Computed values

| Formula | Space group | System | Theory | Remark | E$_{f}$ [eV atom⁻¹] |
|---|---|---|---|---|---|
| TaNbC$_{2}$ | C2/m | - | rVV10 | doubtful: it includes the strain energy of another functional's geometry | -0.6 |
| InPbSb | P6$_{3}$mc | - | MACE-MPA-0 (machine-learned potential) | - | 0.0 |
| MnInAl2 | I4/mmm | - | MACE-MPA-0 (machine-learned potential) | - | 0.1 |
| Ta$_{5}$VRhNi | Pmm2 | - | PET-OMat-S (machine-learned potential) | - | -0.2 |
| ZrCoNiZn | F222 | - | DFT (LDA) | doubtful: it includes the strain energy of another functional's geometry | -0.4 |
| Zr$_{2}$Sn | I4/mcm | - | RPA@r2SCAN | - | -0.5 |
| Ca$_{2}$PdGa$_{3}$Al$_{4}$ | P$\bar{4}$m2 | - | optB88-vdW | - | -0.5 |
| YRh$_{2}$GaGe | P4/nmm | - | SCAN | doubtful: it includes the strain energy of another functional's geometry | -1.0 |
| NbPd | P4/nmm | - | DFT (PBEsol) | - | -0.3 |
| InAl$_{2}$As$_{2}$Sb | Cm | - | DFT (PBEsol) | - | -0.3 |
| Cs$_{2}$Ca$_{2}$PAs | P4mm | - | DFT (r2SCAN) | - | -1.0 |
| Mg$_{3}$YLu$_{2}$Co$_{2}$Au | Amm2 | - | PET-OMat-S (machine-learned potential) | - | -0.3 |
| In$_{5}$AlP$_{3}$Sb$_{3}$ | P3m1 | - | SevenNet-0 (machine-learned potential) | - | -0.2 |
| GaAlBSb$_{3}$ | Cc | P1 order with 71% unlike pairs | r2SCAN+D3(BJ)-ATM+SOC | doubtful: it includes the strain energy of another functional's geometry | 0.0 |
| HfWS$_{2}$Te$_{2}$ | P3m1 | - | MS-PBEl | doubtful: it includes the strain energy of another functional's geometry | -0.6 |
| Ag$_{8}$CuBi$_{3}$ | P3m1 | - | DFT (r2SCAN) | - | 0.2 |
| In$_{5}$PSb$_{4}$ | R3m | - | DFT (r2SCAN) | - | -0.2 |
| Zr4Li | C2/m | - | PET-OMat-S (machine-learned potential) | - | 0.1 |
| In$_{3}$Ga$_{2}$AlP$_{6}$ | Pm | - | rSCAN | doubtful: it includes the strain energy of another functional's geometry | -0.5 |
| PbCd$_{3}$Se$_{3}$Te | Pmm2 | - | AM05 | doubtful: it includes the strain energy of another functional's geometry | -0.5 |
| Pt$_{4}$Zr$_{4}$CN | C2/m | - | hybrid DFT (HSE06) | doubtful: it includes the strain energy of another functional's geometry | 0.3 |
| BaAu$_{3}$Ni$_{2}$ | P6/mmm | - | PET-OMat-S (machine-learned potential) | - | -0.3 |
| NbPt$_{6}$Sn | P4/mmm | - | optB88-vdW | - | -0.5 |
| KPdAu$_{3}$C$_{6}$N$_{6}$ | P312 | - | DFT (PBEsol) | doubtful: a missing or small moment may come from starting with too little spin, or none | 0.4 |